Task: estimate the ωB97M-V/SMD//B3LYP-D4 with no outer waters result for [TiO(H₂O)₅]²⁺ + C₂H₅NO₂ = [Ti(C₂H₄NO₂)(OH)(H₂O)₃]²⁺ + 2 H₂O (aqueous) (ligand, in any protonation state: acetohydroxamate) (remark: not checked against measurements, and ωB97M-V/SMD's mean absolute error on binding constants is 9.3 log units).
Answer: common logarithm of the reaction equilibrium constant at 25 °C 3.7 and standard Gibbs free energy change for the reaction at 25 °C -20.9 kJ/mol